Formula  System  Method  Remark  Result
amorphous Fe62B26Mo12  -  r2SCAN meta-GGA  a learned potential made the glass; this method failed its lab check  lattice thermal conductivity at 300 K 0.81 W/m·K
amorphous In74Mg26 oxide  -  r²SCAN with HSE06's shift  a learned potential made the glass  refractive index (633 nm) 2.058
O-Si glass (33.3 at.% Si, balance O)  Fe$_\text{Si}$  HSE06 hybrid DFT  this method missed its lab check; a learned potential made the glass; HSE06 spreads holes too much in silica; often inside a band  standard deviation over sites of the vertical charge transition level above the VBM, charge 0 to +1 0.08 eV; standard deviation over sites of the vertical charge transition level above the VBM, charge -1 to -2 0.16 eV
amorphous Si69Mg31 oxynitride with 25% N  -  r²SCAN+rVV10  a learned potential made the glass  Cahill–Pohl κ$_{min}$ at 300 K 1.3 W/m·K; high-temperature amorphous limit of thermal conductivity (Cahill–Pohl) 1.7 W/m·K; longitudinal sound velocity 7.36 km s⁻¹; transverse sound velocity v$_{t}$ 4.21 km s⁻¹
amorphous LaAlO3  electrons trapped by the film itself, mean over sites  HSE06 hybrid DFT  this method missed its lab check; a learned potential made the glass; only 2 of 6 sites gave a value  E$_{vert}$(-1→-2) referenced to the valence band maximum 6.03 eV; E$_{c}$ − E$_{vert}$(-1→-2) -0.76 eV
Al$_{0.72}$Ti$_{0.19}$Mg$_{0.09}$O$_{1.55}$ glass  -  r²SCAN+rVV10  a learned potential made the glass  harmonic vibrational heat capacity per unit mass at 500 K 0.967 kJ/(kg K); harmonic vibrational heat capacity per unit mass at 600 K 1.01 kJ/(kg K)
Si$_{0.6}$Al$_{0.4}$O$_{1.8}$ glass  -  a learned potential  -  ρ 2.384 g cm⁻³; number density 71.230 atoms/nm³; average cation coordination number 4.099
O-Zr glass (33.3 at.% Zr, balance O)  Ir$_\text{Zr}$, mean over sites  HSE06 hybrid DFT  this method failed its lab check; a learned potential made the glass  transition level ε(-2/-3) measured from the VBM 3.49 eV; transition level ε(-2/-3) measured down from the CBM 1.72 eV; transition level ε(+1/-1) measured from the VBM 2.14 eV; transition level ε(+1/-1) measured down from the CBM 3.07 eV; transition level ε(-1/-3) measured from the VBM 3.53 eV; transition level ε(-1/-3) measured down from the CBM 1.68 eV